[r2SCAN] MgScAlTiO6 [R3, no. 146]: volume = 10.0 Å3/atom
[r2SCAN+U] GaB4O6N [F-43m, no. 216], no spin: volume = 7.8 Å3/atom